DFT results

amorphous In-Ga-Zn oxide (In:Ga:Zn = 1:4:1), O atom (bonded to 2 Ga and 1 Zn; 2.28 Å from the defect) at an O vacancy with one H 3.1 Å away (charge -1; as H on metal; the missing O was bonded to 3 Ga; the metals nearest to the vacant site are Ga at 1.6 Å, Ga at 2.3 Å, Ga at 2.6 Å, Ga at 3.0 Å and Zn at 3.2 Å); r2SCAN (remark: not checked against measurements; a learned potential made the glass; it may ionize in a larger cell; metals trap two of the electrons, and in HSE06 such forms are almost never as stable as charge +1; includes a lasting rearrangement of the glass; without the cell's charged background, about 0.2 eV higher per unit of positive charge; with the core hole its sign may differ); O 1s XPS binding energy shift (initial-state approximation) referenced to the mean of all O sites in the defect-free film: -0.13 eV; initial-state ΔBE(O 1s) vs. the same atom without the defect: 0.18 eV